1. gaseous SbCl3(NHMe2), name: trichloro(dimethylamine)antimony: ωB97X-D3(BJ) largest Cl-Sb-N angle 169 degrees